First-principles data

r2SCAN gives NbHf (P2_1/m) a mean Bader charge (Hf) of 0.48 e and a mean Bader charge (Nb) of -0.48 e.
r2SCAN predicts that Al2Au3NiHf2 (P3m1) has an interband ε2 (3 eV) of 17 and an interband ε2 (5 eV) of 10.
r2SCAN+rVV10 gives TaCs3S4 (Pnma) an electron density of states mass of 2.3 m_e, an effective density of conduction states at 300 K of 8.8e+19 per cm³, a distance to the next conduction band of 0.02 eV, a hole mass of 11 m_e, a hole density of states mass of 9.7 m_e and an effective density of valence states at 300 K of 7.6e+20 per cm³.
r2SCAN gives CrPdO4 (I4_1md) a mean spins with what they induce (Cr) of 2 μB.